Calculated properties

DFT-r2SCAN predicts that C substituting for Si at the coincidence interface of B20 CoSi(001) with Ti-terminated TiN(111) (substituting for Si 1.2 Å from the interface plane, one solute atom per 1.15 nm², matched at 6:15 surface cells, rotated by 0°, TiN strained by 1.5% and -2.4%) (remark: not checked against measurements; an idealized interface, with no sites tried inside the TiN; may not be fully relaxed; the host has moments that may be an artifact; the interface was relaxed in a higher electronic state) has a segregation energy E_seg (zero: solute substituting in bulk CoSi, negative: bound) of -2.10 eV.
DD-r²SCAN gives B on Si's site in zinc-blende SiGe (F-43m) (an ordered alloy, in its lowest form at each charge) (remark: the same atoms are lower as another defect; not checked against measurements) a principal value of the isotropic elastic dipole tensor, P, for q = -1 and E_F = E_VBM (positive = expansive) of -9.2 eV.
scalar-relativistic MP2 gives a neutral Cd atom interacting with a neutral In atom in vacuum (energies in the center-of-mass system, collision at zero impact parameter, lowest state found) (remark: not checked against measurements) a distance of closest approach at 1 eV of 2.255 angstrom, a distance of closest approach at 3 eV of 2.047 angstrom, a distance of closest approach at 10 eV of 1.776 angstrom, a distance of closest approach at 30 eV of 1.516 angstrom, a distance of closest approach at 100 eV of 1.235 angstrom and a distance of closest approach at 300 eV of 0.977 angstrom.
harmonic transition-state theory on rev-vdW-DF2 predicts that the reaction Mo((CH3)3CN)(N(CH3)2)2* → Mo(N(CH3)2)2* + (CH3)3CN* on Mo(110) (remark: this method missed its lab check on barriers; the saddle has no imaginary mode on a rigid slab) has a log₁₀ of the forward rate constant k_f (s⁻¹) at 200 °C of 5.2, a log₁₀ of the forward rate constant k_f (s⁻¹) at 300 °C of 6.5, a log₁₀ of the forward rate constant k_f (s⁻¹) at 400 °C of 7.4 and a log10(k_rev/s⁻¹) at 300 °C, per site at unit coverages of -3.1.
ωB97M-V without VV10//ωB97X-D3(BJ) gives gaseous GaH2Br (name: bromodihydridogallium) a molecular dipole moment of 1.89 D.
r²SCAN + Landauer transport gives Mn at the Σ27 (115)[1-10] symmetric tilt grain boundary in fcc Cu (on Cu sites, solute coverage 3.01 atoms/nm²) (remark: this method missed its lab check on pure metals' clean boundaries; may depend on the cell's size; what a magnetic solute adds depends strongly on the functional; may not be converged; the boundary changed form in its last relaxation) an increase in resistance-area product over the clean boundary of 0.077 fΩ m², a RA of 0.199 fΩ m², an electron reflection coefficient R (mean) of 18.3 % and a Landauer G/A of 0.9224 ×10¹⁵ S/m².
r²SCAN-D4//ωB97X-D3(BJ) gives the gas-phase dissociative electron attachment e⁻ + ZrCl2(NH2)2 → ZrCl(NH2)2⁻ + Cl (remark: not checked against measurements) a reaction threshold energy from thermochemistry at 0 K of 4.79 eV.
PBE0-D3(BJ) gives the gas-phase reaction Mo(NtBu)2(StBu)2 → Mo(NtBu)2(StBu) + StBu (remark: not checked against measurements) a bond-breaking enthalpy at 298 K of 335.7 kJ mol⁻¹ and a reaction entropy change at 298 K, 1 bar of 212 J/(mol K).
rev-vdW-DF2 gives the transition state for diffusion of H into the Ir(111) surface (the most weakly bound atom of an adsorbed layer of 10.3 H atoms/nm² (6 per cell), with the others left on the surface, between its most stable site on the surface and that up to 2.15 Å deep) (remark: the saddle leads to a state with another adatom moved) a ν_⊥(H) (lower of two modes perpendicular to the path, fixed host) of 959 1/cm and a H local vibrational mode (LVM) frequency, higher of two normal to the migration path, host frozen of 1631 1/cm.
rev-vdW-DF2 gives Si-terminated ZrSi₂(021) with one Si atom in the surface plane replaced by Ru (axes c < a < b) a height h of Ru above the top atoms of the bare surface of 0.02 angstrom, a deviation of the ruthenium atom from the regular lattice position of 0.03 angstrom, a Ru–Si NN distance of 2.34 angstrom, a Ru–Zr NN distance of 2.73 angstrom, a partial charge on Ru from Bader analysis of -1.04 e and a maximum atomic displacement d_max in the host of 0.07 angstrom.
r²SCAN+rVV10//rev-vdW-DF2 predicts that Mo–O bond cleavage (MoO* → Mo* + O*) on the Si termination of hexagonal MoSi₂(10-11) (remark: this method puts whole depositions too far uphill) has a reaction energy with each species adsorbed separately of 0.46 eV.
detailed balance with unit sticking on optB88-vdW//rev-vdW-DF2 gives CH₃CH(CH₃)CH(CH₃)CH₃ on Al-terminated RuAl(100) (remark: the same calculation in rev-vdW-DF2 missed its lab check on binding energies) a log₁₀ of the desorption rate coefficient in s⁻¹ at 200 °C of 9.7, a log₁₀ of the desorption rate coefficient in s⁻¹ at 300 °C of 10.7 and a log₁₀ of the desorption rate coefficient in s⁻¹ at 400 °C of 11.4.
transition-state theory on PBE0-D3(BJ) gives the gas-phase reaction Al(NEt2)3 + H2S → Al(NEt2)2(SH) + HNEt2 (remark: not checked against measurements; the reactants first form a complex; the barrier from the reactants' complex may be much higher) a log10(k′/s⁻¹), with k′ the pseudo-first-order rate constant at 100 Pa co-reactant and 200 °C of 4.1, a log10(k′/s⁻¹), with k′ the pseudo-first-order rate constant at 100 Pa co-reactant and 300 °C of 3.7 and a log10(k′/s⁻¹), with k′ the pseudo-first-order rate constant at 100 Pa co-reactant and 400 °C of 3.4.
rev-vdW-DF2//r²SCAN+rVV10 predicts that the reaction [C2H3O2]* + Ru(dmbd)(CO)3 → [C2H3O2]Ru(dmbd)(CO)2* + CO (Ru(dmbd)(CO)3 = tricarbonyl(2,3-dimethylbutadiene)ruthenium) at a full inhibitor layer of acetic acid (bound by AcOH → C2H3O2* + ½ H2; 7.6 per nm²) on bare Ru(0001) surface (simulation cell cross-section 1.57 nm²) (remark: not checked against measurements) has a reaction energy to the adsorbed products, relative to the separated reactants of 1.86 eV and a reaction energy to the fully separated products, referenced to the separated reactants of 1.88 eV.
ωB97M-V/SMD//B3LYP-D4 with 12 explicit outer waters predicts that [Ni(NH₃)₂(H₂O)₄]2+ = [Ni(NH₃)₂(OH)(H₂O)₃]+ + H+ (aqueous) (remark: this method missed its lab check; the method's mean absolute error on like measurements is 1.6 log units) has a −log₁₀ K_a (T = 25 °C) of 8.5 and a ΔG° of reaction at 25 °C of 48.7 kJ mol⁻¹.
optB88-vdW//rev-vdW-DF2 predicts that the (102) surface plane of rhodium silicide (Rh₂Si) (Pnma, no. 62) (outer planes as cut: Rh/Rh/Rh/Rh at depths of 0.0/0.4/0.6/0.7 Å, axes: 5.5 × 3.9 × 7.4 Å) (remark: not checked against measurements) has a surface energy per unit area (at mid-range chemical potentials) of 2.72 J m-2.